Computed values

At the DD-PBE0 on HSE06 geometries level, substitutional Al on the Zr site paired with substitutional Cl on the O site (Al_Zr–Cl_O) in monoclinic ZrO2 (charge -1, spin 1/2, on the O site with 3 Zr at a mean 2.09 Å, about C1 symmetry, nucleus: O with 4 Zr at 2.12 to 2.30 Å, 2.12 Å from the atom with the most spin) shows an isotropic ¹⁷O hyperfine coupling a of 1.16 MHz, an axial ¹⁷O hyperfine coupling b (A∥ = a + 2b) of -6.46 MHz, a quadrupole coupling eQVzz/h of ¹⁷O of 0.29 MHz and a net spin on the atom (in its Voronoi cell) of 0.073 electrons.
At the r²SCAN level, an O atom (bonded to 3 Ga; 3.57 Å from the defect) at interstitial H (charge +1; as a hydroxyl; nearest metals Ga at 2.3 Å, Ga at 2.4 Å, In at 2.8 Å, Ga at 3.0 Å and Ga at 3.0 Å) in amorphous In-Ga oxide (In:Ga = 1:2) (remark: such values missed their lab check; a learned potential made the glass) shows a quadrupole coupling C_Q of ¹⁷O of 5.34 MHz and a field-gradient asymmetry η of 0.46.
According to HSE06 ΔSCF on r2SCAN+rVV10 geometries, an F atom (bonded to 2 Hf of the surface) of reacted ClF3 (split into ClF2 (on Hf) and F (on Hf)) on amorphous HfO2 surface at a coverage of 6.7 F atoms per nm² (surface coverage 0.84 nm⁻²) (remark: its lab check passed, but had no case like this; one small patch, and a learned potential made the glass; the surface is metastable, as it has a lower form; other products may be lower) has a core-level F 1s binding energy (from the vacuum level of the adsorbate-free surface, calibrated to one measured line) of 689.92 eV.
At the harmonic transition-state theory on rev-vdW-DF2 level, the dissociation of adsorbed HCHO into HCO* and H* on Ir(111) bearing 1.9 hexafluoroacetylacetonate per nm² (1.61 nm² cell, hfac: hexafluoroacetylacetonate) (remark: this method missed its lab check on clean surfaces' barriers; any barrier to entering the layer is left out; the saddle is mainly another motion than the bond's breaking) shows a log10 of the reaction probability per collision from the gas (300 °C, if the layer doesn't block it) of 0.0.
At the r²SCAN level, an ordered alloy with Sc on 1 of 16 Mo sites in Mo [Im-3m] (charge-neutral Mo15Sc cell with Pm-3m symmetry, uniaxial tensile loading along [100], all other stress components relaxed to zero) shows a transverse strain (perpendicular to the load and to [010], at 1% tensile strain) of -0.2 %, a transverse strain (perpendicular to the load and to [010], at 2.5% tensile strain) of -0.6 %, a transverse strain (perpendicular to the load and to [010], at 5% tensile strain) of -1.2 %, a transverse strain (perpendicular to the load and to [010], at 7.5% tensile strain) of -1.8 %, a transverse strain (perpendicular to the load and to [010], at 10% tensile strain) of -2.5 % and a transverse strain (perpendicular to the load and to [010], at 12.5% tensile strain) of -3.2 %.
At the LAK on r2SCAN geometries level, an O atom (bonded to 3 In; 3.23 Å from the defect) at an O vacancy holding one H (charge -1; as H on metal; the missing O was bonded to 4 In; nearest metals In at 1.7 Å, In at 1.9 Å, In at 2.6 Å, In at 2.6 Å and In at 4.0 Å) in amorphous In-Ga-Zn oxide (In:Ga:Zn = 10:1:1) (remark: such values missed their lab check; a learned potential made the glass; it may ionize in a larger cell; metals trap two of the electrons, and in HSE06 such forms are almost never as stable as charge +1) shows a quadrupole coupling C_Q of ¹⁷O of 5.09 MHz.
According to HSE06, substitutional C on the Mg site (C_Mg) in cubic ordered Mg0.75Cd0.25Te [P-43m] (ordered phase of the alloy) (remark: spin-orbit coupling matters here, and is left out; a charge may not be stable; the host's gap may be too narrow) has a transition level above valence band (-2/-3) of 2.74 eV and a transition level below conduction band (-2/-3) of 0.01 eV.
At the r²SCAN level, wurtzite AlN with Mg on 16.7% of the cation sites and Ti on 16.7% of the cation sites ((0001) film at +2% biaxial strain, one quasi-random Al32Mg8Ti8N48 cell, uniform polarization reversal through the layered hexagonal structure) (remark: the same calculation in r2SCAN+rVV10 missed its lab check; real films switch at far lower fields) shows an intrinsic coercive field from the path's steepest slope (forward) of 15.5 MV/cm and an intrinsic coercive field from the path's steepest slope (backward) of 15.0 MV/cm.
According to r2SCAN ΔSCF, an added O atom (bonded to 6 Ti at 2.19 to 2.21 Å; 4.3 Å into the electrode from the electrode's outer plane) at O on N's site (4.3 Å into the electrode from the electrode's outer plane) in a stack of TiN(001)–amorphous ZrO2–TiN(001) junction with O added at an areal density of 5.2 nm⁻² (remark: atoms' shifts narrowly missed their lab check; one small model of the interface) has a core-level O 1s binding energy (from the Fermi level, calibrated to one measured line) of 531.58 eV.
According to transition-state theory on RPBE with PBEsol's prefactor, a single silver adatom at the B-type step edge, with its triangular microfacet, on hafnium (0001) (remark: the same calculation in r2SCAN+rVV10 missed its lab check on barriers; only a scale, as the barrier is under 3 kT) has a rate per path of hopping on the terrace (100 °C) of 6.8e+10 s⁻¹, a rate per path of hopping on the terrace (250 °C) of 1.6e+11 s⁻¹ and a rate per path of hopping on the terrace (400 °C) of 2.6e+11 s⁻¹.
According to HSE06, substitutional Li on the Al site (Li_Al) in zinc-blende AlAs (remark: may be too deep) has a transition level above valence band (0/-1) of 0.42 eV and a transition level below conduction band (0/-1) of 1.67 eV.
According to HSE06, Fe on Si's site in 3C-SiC [F-43m] (net spin 2 μB at charge +2 and 1 μB at charge +1) (remark: the spin is unsure) has a transition level above valence band (+2/+1) of 0.14 eV and a transition level below conduction band (+2/+1) of 2.09 eV.